First-principles data

ordered CoNiSi0.5Ge1.5 (space group Pm), -2% uniaxial deformation along [010] / PBEsol / lattice parameter along the a axis 5.335 Å / lattice parameter b 3.188 Å / c-axis length 5.894 Å / ρ 7.971 g cm⁻³ / mean nearest-neighbour (NN) spacing 2.299 Å / shortest bond length from Ni to its first coordination sphere 2.280 Å
YGaN2 (space group P4/mmm) / LDA (remark: doubtful) / near-Fermi-level density of states (DOS, window half-width ≈ 0.2 eV) 0.149 states/eV per atom
ordered In0.5Ga0.5Se0.5Te0.5 (space group P3m1) / LDA (remark: doubtful: it includes the strain energy of another functional's geometry) / enthalpy of formation -0.3 eV per atom
lanthanum scandium oxide (LaScO3) (space group P3m1) / r2SCAN / electron effective mass m* 1.03 m₀
IrAg2CuAl2 (space group P-4m2) / revPBE / calculated VBM–CBM gap 0.0 eV
ordered Mg0.5Zn0.5O (space group R-3m), -1.2% uniaxial deformation along [0001] / PBEsol / electron effective mass m* 0.26 m₀
SnSi2O6 (space group C2) / SevenNet-l3i5 (machine-learned potential) / volume 15 A^3/atom
CaMnSnO4 (space group Imma) / rigid-ion Morse (force field) / B_0 116 GPa